PBEsol predicts that In3Al2P5 in I-4m2 (+1% biaxial strain in the (001) plane) has a strain perpendicular to the (001) plane of -1.125 %. PBE gives InN3ScY in P3m1 (+3% equibiaxial strain in (0001)) an ε_s of 75. PBE+U predicts that MnZn3Cr8O16 in C222 has a cell volume per atom of 11 A^3/atom. TPSS gives Hf3ZrSe8 in P-4m2 (remark: doubtful: it includes the strain energy of another functional's geometry) an E_f of -1.1 eV/atom. PBEsol predicts that CdZnO2 in R3m has a lowest ω_opt(Γ) (< 0 if imaginary) of 60.86 cm⁻¹. PBE0 predicts that BaCd2CSe in P3m1 has a theoretical direct gap E_g,dir of 1.228 eV. r2SCAN gives Cu2S3Sn in Cm (+2% uniaxial deformation along [100], cell otherwise fixed) an average nearest-neighbor distance ⟨d_NN⟩ of 2.319 Å, a shortest S nearest-neighbour distance of 2.258 Å and a maximum first-shell S–neighbour separation r_max of 2.540 Å. PBEsol predicts that CGe2Si2Sn in I-4m2 (-1.6% equibiaxial strain in (001)) has a length of lattice vector a of 3.622 Å, a c-axis lattice parameter of 17.03 Å, a D_calc of 4.938 g/cc, an average nearest-neighbor distance ⟨d_NN⟩ of 2.231 Å, a shortest C nearest-neighbour distance of 2.042 Å and a maximum first-shell C–neighbour separation r_max of 2.042 Å.